DFT results

We ran DFT-r2SCAN on PbSnTeS (Pmmm, no. 47) and found that its density is 6.746 g/cc, its ⟨d_NN⟩ is 3.101 Å, its lattice constant a is 6.202 Å, its lattice constant b is 6.202 Å, its unit-cell parameter c is 6.215 Å and its average distance between S and its 6 nearest neighbours is 3.103 Å.

We ran DFT-r2SCAN on La₄AgAu₃Si₄ (Imm2, no. 44) and found that its density is 8.062 g/cc, its ⟨d_NN⟩ is 2.779 Å, its lattice constant a is 4.398 Å, its lattice constant b is 16.82 Å, its unit-cell parameter c is 7.610 Å and its average distance between Au and its 3 nearest neighbours is 2.534 Å.